compound, space group, theory, G0W0 ionization potential [eV], "EA (G0W0, most stable surface) [eV]"
(100) K₃SbTe₃ surface, P2₁3, band alignment in G0W0 (on r2SCAN's bands), 5.46, 2.40
(100) BaC₄O₄ surface, I4/mcm, band alignment in G0W0 (on r2SCAN's bands), 7.16, 1.60